Calculated properties

Crystal  Symmetry  System  Theory  Result  observed
AsBGaSb  Pmm2  -  PET-MAD-S 1.6 (machine-learned potential)  average volume per atom 20.4 Å³ per atom  -
ScB2P3  Cmcm  on the lattice of AlB2P3  rev-vdW-DF2  mean nearest-neighbor separation 1.891 Å; average of the 3 shortest interatomic distances from the Sc site 2.343 Å  -
WMo2VS8  Pmm2  -2.25% biaxial strain in the (100) plane  DFT-PBE  density of states within about 0.4 eV of the Fermi energy 0.243 states/eV per atom  -
L12 Ni3Pt  -  -  revPBE  net magnetization 0.64 μB per atom  saturation moment per atom = 0.38 μB (Cu3Au type (L1_2), ordered, annealed, ordered; extrapolated to 0 K)
F4In2Zn  I4/mmm  -  r2SCAN+rVV10  calculated E_g 2.81 eV  -
Heusler Co2MnTi  -  applied [110]–[001] shear of +2.4%  DFT-PBE  mean nearest-neighbor separation 2.499 Å; shortest Co nearest-neighbour distance 2.499 Å; longest Co–neighbour distance in the first coordination sphere 2.557 Å  -
Co7Fe  P4/mmm  -  DFT (LDA)  calculated E_g 0.00 eV  -
Ge2MnO6Tl2  Fdd2  -  PBE+U  unit cell dimension a 8.148 Å; unit cell dimension b 24.84 Å; c 7.801 Å  -